Calculated properties

Formula; Symmetry; Case; Functional; Remark; Energy of formation [eV/atom]; experiment
GeSiO4; P2; -; rVV10; doubtful: it includes the strain energy of another functional's geometry; -2.25; -
KSnAs; No. 186; -; rev-vdW-DF2; -; -0.42; -
Ti2RuCu; No. 123; -; r2SCAN meta-GGA; -; -0.43; -
tetragonal BaPbO3; I4/mcm; -; MACE-MPA-0 (machine-learned potential); -; -1.85; -
zinc-blende GaAs; F-43m; -; rSCAN; doubtful: it includes the strain energy of another functional's geometry; -0.45; formation enthalpy -74 kJ/mol, or -0.383 eV/atom (zincblende)
MoW2O9; No. 164; -; r2SCAN meta-GGA; doubtful: it includes the strain energy of another functional's geometry; -2.19; -
BaHfCCl; R3m; -; DFT (PBEsol); doubtful: it includes the strain energy of another functional's geometry; -0.85; -
W2MoSi6; Immm; -; DFT (PBE); -; -0.39; -
PdTa2S3Te3; -; sheet; DFT (PBE); -; -0.58; -
TiTaAl4; Amm2; -; DFT (PBEsol); -; -0.34; -
PbZnS2; No. 8; -; r2SCAN meta-GGA; doubtful: it includes the strain energy of another functional's geometry; -0.62; -
Ni3Pt5GeSi7; No. 6; -; DFT (PBE); -; -0.58; -
CaCdZn2Br8; No. 2; -; PET-OMAD-S+D3(BJ) (machine-learned potential); -; -1.35; -
Ga3P2As; No. 44; -; MACE-MPA-0+D3(BJ) (machine-learned potential); -; -0.39; -
ordered Si0.5Ge0.5; No. 166; -; r2SCAN meta-GGA; doubtful: it includes the strain energy of another functional's geometry; 0.02; -
ordered Hf0.125Zr0.875N; No. 12; -; DFT (PBEsol); -; -1.97; -
ordered W0.5Mo0.5; No. 10; -; DFT (PBEsol); -; 0.00; -
ordered AlP0.5As0.5; No. 160; -; revTPSS; doubtful: it includes the strain energy of another functional's geometry; -0.51; -
K2WBrCl5; I4mm; -; PET-OMat-S (machine-learned potential); -; -1.48; -
MgZnO2; R3m; -; BLYP; doubtful: it includes the strain energy of another functional's geometry; -2.22; -
ordered BeZn2TeS0.5Se1.5; No. 8; -; PBE+D3; doubtful: it includes the strain energy of another functional's geometry; -0.57; -
ordered Hf0.5Zr0.5O2; No. 7; -; DFT (PBE); -; -3.49; -
KH2P; P21/m; -; r2SCAN meta-GGA; -; -0.35; -
CoCuAl2; No. 123; -; PET-OMat-S (machine-learned potential); -; -0.41; -
Al2NP; No. 156; -; PBEsol+D3(BJ); doubtful: it includes the strain energy of another functional's geometry; -0.71; -
ordered Mg0.5Zn0.5In2S4; No. 216; -; DFT (PBE); -; -0.72; -
GeHfO4; P21/m; -; MACE-MPA-0 (machine-learned potential); -; -2.68; -
PbZnSSe; No. 186; -; DFT (PBE); -; -0.54; -
cubic yttria; -; -; SevenNet-l3i5 (machine-learned potential); -; -3.56; formation enthalpy -1905 kJ/mol (C-type)
Ta4NbC5; C2/m; -; DFT (PBE); -; -0.66; -
HfNi2Si2; No. 139; -; DFT (PBEsol); -; -0.83; -
ordered Ba0.5Sr0.5Si2; No. 119; -; DFT-LDA; doubtful: it includes the strain energy of another functional's geometry; -0.43; -